DFT results

Within HSEsol, AlLa2O6Sc in Fm-3m, cubic is found to have a calculated band gap of 4.4 eV.